Compound	Symmetry	Theory	Result
half-Heusler SnCoTa	-	r²SCAN	Raman shift of the strongest line 184 cm⁻¹; percentage of the total Raman spectral area in the strongest line 82; scattering efficiency of the strongest Raman line 9200 ×10⁻⁹ per cm per sr; summed Raman efficiency ΣS_i (all peaks) 11000 ×10⁻⁹ per cm per sr; isotropic average of the electronic dielectric tensor 19.38
cubic ordered W₀.₂₅Mo₀.₇₅	Fm-3m	r²SCAN	Raman shift of the strongest line 230 cm⁻¹
monoclinic Bi₂ZnO₄ (bismuth zinc oxide)	C2/m	r2SCAN+rVV10 and r2SCAN	Raman shift of the strongest line 144 cm⁻¹; percentage of the total Raman spectral area in the strongest line 25; scattering efficiency of the strongest Raman line 750 ×10⁻⁹ per cm per sr; summed Raman efficiency ΣS_i (all peaks) 3100 ×10⁻⁹ per cm per sr; isotropic average of the electronic dielectric tensor 5.48
orthorhombic Ca₂BiVO₆ (calcium bismuth vanadium oxide)	Cmc2₁	r²SCAN	Raman shift of the strongest line 849 cm⁻¹; percentage of the total Raman spectral area in the strongest line 22; scattering efficiency of the strongest Raman line 220 ×10⁻⁹ per cm per sr; summed Raman efficiency ΣS_i (all peaks) 970 ×10⁻⁹ per cm per sr; isotropic average of the electronic dielectric tensor 3.85
MgSnSb2	I-42d	r2SCAN+rVV10 and r2SCAN	Raman shift of the strongest line 129 cm⁻¹; percentage of the total Raman spectral area in the strongest line 24; scattering efficiency of the strongest Raman line 8600 ×10⁻⁹ per cm per sr; summed Raman efficiency ΣS_i (all peaks) 36000 ×10⁻⁹ per cm per sr; isotropic average of the electronic dielectric tensor 11.88
cubic GaBa₂SbO₆	Fm-3m	r²SCAN	Raman shift of the strongest line 720 cm⁻¹; percentage of the total Raman spectral area in the strongest line 88; scattering efficiency of the strongest Raman line 590 ×10⁻⁹ per cm per sr; summed Raman efficiency ΣS_i (all peaks) 670 ×10⁻⁹ per cm per sr; isotropic average of the electronic dielectric tensor 4.56
tetragonal Ag₅BiF₈ (silver bismuth fluoride)	I-4m2	r²SCAN	Raman shift of the strongest line 261 cm⁻¹; percentage of the total Raman spectral area in the strongest line 27; scattering efficiency of the strongest Raman line 150 ×10⁻⁹ per cm per sr; summed Raman efficiency ΣS_i (all peaks) 560 ×10⁻⁹ per cm per sr; isotropic average of the electronic dielectric tensor 3.75
Rb2S3	Cmc21	r2SCAN+rVV10 and r2SCAN	Raman shift of the strongest line 463 cm⁻¹; percentage of the total Raman spectral area in the strongest line 38; scattering efficiency of the strongest Raman line 990 ×10⁻⁹ per cm per sr; summed Raman efficiency ΣS_i (all peaks) 2600 ×10⁻⁹ per cm per sr; isotropic average of the electronic dielectric tensor 3.66
monoclinic SrP₂ (strontium phosphide)	P2₁/c	r²SCAN	Raman shift of the strongest line 116 cm⁻¹; percentage of the total Raman spectral area in the strongest line 16; scattering efficiency of the strongest Raman line 1900 ×10⁻⁹ per cm per sr; summed Raman efficiency ΣS_i (all peaks) 12000 ×10⁻⁹ per cm per sr; isotropic average of the electronic dielectric tensor 8.49
ErBi2O4Br	P4/mmm	r²SCAN	Raman shift of the strongest line 59 cm⁻¹; percentage of the total Raman spectral area in the strongest line 34; scattering efficiency of the strongest Raman line 310 ×10⁻⁹ per cm per sr; summed Raman efficiency ΣS_i (all peaks) 920 ×10⁻⁹ per cm per sr; isotropic average of the electronic dielectric tensor 5.34
rhombohedral Ta₂Mo₂O₁₁ (tantalum molybdenum oxide)	R-3m	r2SCAN+rVV10 and r2SCAN	Raman shift of the strongest line 766 cm⁻¹; percentage of the total Raman spectral area in the strongest line 31; scattering efficiency of the strongest Raman line 630 ×10⁻⁹ per cm per sr; summed Raman efficiency ΣS_i (all peaks) 2000 ×10⁻⁹ per cm per sr; isotropic average of the electronic dielectric tensor 4.20
BaGa2GeS6	P1	r²SCAN	Raman shift of the strongest line 305 cm⁻¹; percentage of the total Raman spectral area in the strongest line 31; scattering efficiency of the strongest Raman line 1000 ×10⁻⁹ per cm per sr; summed Raman efficiency ΣS_i (all peaks) 3400 ×10⁻⁹ per cm per sr; isotropic average of the electronic dielectric tensor 5.29
D03 Co₃Fe	-	r²SCAN	Raman shift of the strongest line 241 cm⁻¹
tetragonal Na₂PdCl₄ (sodium palladium chloride)	P4/ncc	r²SCAN	Raman shift of the strongest line 297 cm⁻¹; percentage of the total Raman spectral area in the strongest line 45; scattering efficiency of the strongest Raman line 400 ×10⁻⁹ per cm per sr; summed Raman efficiency ΣS_i (all peaks) 900 ×10⁻⁹ per cm per sr; isotropic average of the electronic dielectric tensor 2.93
orthorhombic MoNa₃O₃N	Pmn2₁	r²SCAN	Raman shift of the strongest line 978 cm⁻¹; percentage of the total Raman spectral area in the strongest line 45; scattering efficiency of the strongest Raman line 100 ×10⁻⁹ per cm per sr; summed Raman efficiency ΣS_i (all peaks) 230 ×10⁻⁹ per cm per sr; isotropic average of the electronic dielectric tensor 2.73
trigonal RhSF	P3m1	r2SCAN+rVV10 and r2SCAN	Raman shift of the strongest line 330 cm⁻¹; percentage of the total Raman spectral area in the strongest line 52; scattering efficiency of the strongest Raman line 3800 ×10⁻⁹ per cm per sr; summed Raman efficiency ΣS_i (all peaks) 7200 ×10⁻⁹ per cm per sr; isotropic average of the electronic dielectric tensor 8.77